Cu4Ga3GeSr2 (P-4m2, no. 115) by r2SCAN meta-GGA → permittivity at 633 nm (ε1) -15, permittivity at 633 nm (ε2) 14
AgO6TeZr (C2/c, no. 15) by r2SCAN shifted to the HSE06 gap → refractive index at long wavelengths 2.26, electronic permittivity 5.13, refractive index at 589 nm 3.06, birefringence at long wavelengths 0.353, birefringence at 589 nm 1.754, onset of direct absorption at 1 per μm 2.17 eV